Computed values

According to r2SCAN+rVV10, a free-standing (011) film of 8 cation layers cut from polar orthorhombic (Pca21) HfO2 (polar axis c, bare, faces named by its polarization as cut) (remark: not checked against measurements) has a ΔE_bulk of the parent phase relative to the m-phase (P21/c) of 44.8 meV per cation.

At the harmonic transition-state theory on RPBE//rev-vdW-DF2 level, the reaction cyclo[CCHCH2CH2CHCH]* → cyclo[CCHCH2CHCHCH]* + H* on Co(0001) shows a log10 of the rate constant of the forward reaction in s⁻¹ at 200 °C of 9.3, a log10 of the rate constant of the forward reaction in s⁻¹ at 300 °C of 9.9, a log10 of the rate constant of the forward reaction in s⁻¹ at 400 °C of 10.4 and a log10(k_rev/s⁻¹) at 300 °C, per site at unit coverages of 8.1.

According to RPBE-D3//r2SCAN+rVV10, (3-dimethylaminopropyl)dimethylindium adsorbed on bare wurtzite ZnO(10-10) (intact molecule, surface coverage 0.75 nm^-2) (remark: not checked against measurements; partly dissociated, with a bond stretched by over 18%) has an E_slab+ads − E_slab − E_ads,free of -2.38 eV.

At the PBE0-D3(BJ)//ωB97X-D3(BJ) level, the gas-phase dissociative electron attachment e⁻ + MoOCl → MoO + Cl⁻ (remark: not checked against measurements) shows a thermodynamic threshold (T = 0 K) of 1.14 eV.

According to ωB97M(2)//PBE0-D3(BJ), the gas-phase reaction BH2(OtBu) → BH(OtBu) + H (remark: not checked against measurements) has a BDE_298 of 432.4 kJ mol⁻¹.

According to LDA on r2SCAN+rVV10 geometries, a shorted capacitor of polar (Pca21) Hf0.5Zr0.5O2 (111) between Ru(0001) electrodes (6 cation planes thick, ordered alloy, at -1% biaxial strain, hcp Ru strained to fit the film, abrupt single-domain model, polarization counted from cubic fluorite) (remark: not checked against measurements) has an internal electric field along the film normal (positive along the polarization) of 1.4 MV/cm.

According to rev-vdW-DF2, Cl-doped Cu(110) (one substitutional dopant, site 2.5 Å below the surface) (remark: this method missed its lab check on pure metals) has a Cl-for-Cu substitutional energy with μ(Cl) = E(HCl, gas) − ½E(H2, gas) and μ(Cu) = E(solid Cu) per atom of 2.06 eV and an E_seg (vs. equivalent site 3.7 Å deep, negative when this site is preferred) of -0.09 eV.

According to ωB97M-V//r2SCAN+rVV10 with a CCSD(T) cluster correction, the reaction SiH2(g) + CH3* → CH2(SiH3)* (insertion in a surface bond) at a surface Si atom at a step's edge on 4H-SiC(000-1) with single-bilayer steps and hydrogen passivation everywhere but the reaction site (co-adsorbed H on an adjacent Si, slab supercell with 2.62 nm² surface area per side) (remark: not checked against measurements; a structure isn't fully relaxed) has a ΔE‡ measured from the infinitely separated reactants of 0.71 eV.